Calculated properties

| Formula | Symmetry | Method | Remark | Magnetic moment [μB per atom] |
|---|---|---|---|---|
| ReF4 | Fdd2, no. 43 | r2SCAN+rVV10 | - | 0.0 |
| Ga2HfCl6 | Fm-3m, no. 225 | r2SCAN+rVV10 | - | 0.0 |
| Cr2VWO8 | C2/m, no. 12 | r2SCAN+U | - | 0.6 |
| CuBr | P3_121, no. 152 | rev-vdW-DF2 | - | 0.0 |
| trigonal K3NaCr2O8 | - | GGA-PBE | - | 0.0 |
| La2CeO5 | Pbam | r²SCAN | - | 0.0 |
| NdOs4B4 | P42/n | GGA-PBE | 4f moments left out | 0.0 |
| VFeSb | Cmcm, no. 63 | r²SCAN | - | 0.0 |
| NbNi2Si2 | I4/mmm, no. 139 | r²SCAN | - | 0.0 |
| TlIn3S5 | C2/m, no. 12 | HSE | - | 0.0 |
| TiV2S4 | C2/m, no. 12 | r²SCAN | - | 0.0 |
| V2(PO4)2F3 | I4mm, no. 107 | r2SCAN+U | - | 0.1 |
| Li6Mo2O9 | R-3m | r²SCAN | - | 0.0 |
| Li3YMo2O6 | C2/m | r2SCAN+U | - | 0.0 |
| LiTiVO4 | C2/m, no. 12 | r2SCAN+U | - | 0.0 |
| LaB3O6 | Cccm | GGA-PBE | - | 0.0 |
| Fe3V2O8 | C2/m, no. 12 | r2SCAN+U | the magnetic order is undecided | 0.2 |
| KRuO3 | R-3, no. 148 | r²SCAN | - | 0.6 |
| Na2CN2 | C2/m | HSE | - | 0.0 |
| CsCuF5 | C2/m, no. 12 | r²SCAN | - | 0.0 |
| Rb3Mn2Br7 | I4/mmm | r2SCAN+U | - | 0.0 |
| Zr2B2P | P-6m2, no. 187 | r²SCAN | - | 0.0 |
| TaWNi2B2 | P21/m | GGA-PBE | - | 0.0 |
| Li8Hg3S6 | C2 | r²SCAN | - | 0.0 |
| Lu2CoAl2 | Immm, no. 71 | GGA-PBE | - | 0.0 |
| Mg4CdS5 | C2/m, no. 12 | r2SCAN+rVV10 | - | 0.0 |
| NaCdBi | Pnma, no. 62 | r²SCAN | - | 0.0 |
| Be3(SO4)2Cl2 | I-4, no. 82 | HSE | - | 0.0 |
| Mg3NF3 | Pm-3m, no. 221 | r²SCAN | - | 0.0 |
| α-CaAlF5 | C2/c | GGA-PBE | - | 0.0 |
| Zn7In11Ge7P25 | P1 | r²SCAN | - | 0.0 |
| Li4Ta5Os4Al3 | I-42m, no. 121 | GGA-PBE | - | 0.0 |